formula & system & functional & remark & molar reaction enthalpy Δ_rH at T = 298 K [kJ/mol] \\
\hline
gas-phase abstraction Rh(EtCp)(chd) + F → Rh(cyclo[CH2CHCHCHCHCH])(EtCp) + HF & chd: 1,3-cyclohexadiene & PBE0-D3(BJ)//ωB97X-D3(BJ) & the same calculation in ωB97M-V missed its lab check on transition metals' reaction enthalpies & -214.7 \\
metathesis reaction MoBr4 + Al(CH3)3 → Mo(CH3)Br3 + Al(CH3)2Br in the gas phase & - & PBE0-D3(BJ)//ωB97X-D3(BJ) & not checked against measurements & -49.1 \\